Calculated properties

W2Mo9 [C2/m] was studied in DFT-r2SCAN, where its nearest neighbours (Mo–Mo) equals 2.73 Å and its nearest neighbours (W–Mo) equals 2.73 Å. Within DFT-r2SCAN, Ti2NiPtGe2 [Pm] is found to have a mean Bader charge (Ti) of 1.52 e, a mean Bader charge (Ni) of -0.93 e, a mean Bader charge (Pt) of -1.63 e and a mean Bader charge (Ge) of -0.24 e.